Calculated properties

Calculations on the reaction O-H* + MoO2Cl2 → O-MoO2Cl* + HCl at a full inhibitor layer of aniline (bound by aniline + NH2* → C6H6N* + NH3; 3.8 per nm²) on aminated monoclinic HfO2(001) surface with 3.8 NH2 and 3.8 OH groups per nm² (all in bridging sites) (cell footprint 1.06 nm², gas pressure set to 10 Pa) with transition-state theory on r2SCAN+rVV10 (remark: not checked against measurements; from a constrained structure, not a true saddle; the slab has a lower form; with estimated vibrations) yield a lg(A/s⁻¹) for the forward reaction of the adsorbed reactant, T = 400 °C of 11.8 and a log10 of the surface reaction rate constant relative to the adsorbed state, k in s⁻¹, T = 400 °C of -0.4. Calculations on the reaction O-[C3H9Si]* + Y(MeCp)3 → O-Y(MeCp)2* + [C3H9Si]MeCp (Y(MeCp)3 = tris(methylcyclopentadienyl)yttrium) at a full inhibitor layer of (dimethylamino)trimethylsilane (bound by SiMe3(NMe2) + H* → SiC3H9* + C2H7N; 2.8 per nm²) on amorphous SiO2 with 4.1 OH per nm² (1.45 nm² cell, gas at 10 Pa) with transition-state theory on HSE06-D3(BJ)//r2SCAN+rVV10 (remark: not checked against measurements; a higher saddle may lie on the way; a spectator ligand has slipped on or left its metal; one patch of a glass that a learned potential made; the slab has a lower form; with estimated vibrations) yield a log₁₀ of the net reaction rate per surface site (s⁻¹) at 150 °C, side reactions ignored of -39.2, a log₁₀ of the net reaction rate per surface site (s⁻¹) at 250 °C, side reactions ignored of -32.2 and a log₁₀ of the net reaction rate per surface site (s⁻¹) at 350 °C, side reactions ignored of -27.5. Calculations on the reaction [C6H6N]* + InMe3 → Me* + [C6H6N]InMe2* (InMe3 = trimethylindium) at a full inhibitor layer of aniline (bound by aniline → C6H6N* + ½ H2; 4.5 per nm²), less one molecule per cell, on pristine (100) surface of TiN (cell footprint 1.78 nm², gas pressure set to 10 Pa) with transition-state theory on rev-vdW-DF2//r2SCAN+rVV10 (remark: not checked against measurements; with estimated vibrations) yield an Arrhenius activation energy at 250 °C, relative to the adsorbed state of 1.27 eV, a log10 of the surface reaction rate constant relative to the adsorbed state, k in s⁻¹, T = 250 °C of 0.9, a log10 of the reverse rate constant in s⁻¹ at 250 °C of 6.3 and a log₁₀ of the forward reaction rate per surface site (s⁻¹) at 250 °C, back reaction ignored of -5.6. With transition-state theory on optB88-vdW//r2SCAN+rVV10, we obtain for the reaction MoCp2H2 → C10H11Mo* + H* (by C-H scission; MoCp2H2 = bis(cyclopentadienyl)dihydridomolybdenum) at a full inhibitor layer of butanethiol (bound by BuSH → C4H9S* + ½ H2; 6.1 per nm²) on clean W(110) (cell footprint 1.48 nm², gas pressure set to 10 Pa) (remark: not checked against measurements; from a constrained structure, not a true saddle; the final products' energy is unknown; with estimated vibrations) a log₁₀ of the net reaction rate per surface site (s⁻¹) at 150 °C, side reactions ignored of -68.4, a log₁₀ of the net reaction rate per surface site (s⁻¹) at 250 °C, side reactions ignored of -55.5 and a log₁₀ of the net reaction rate per surface site (s⁻¹) at 350 °C, side reactions ignored of -46.7.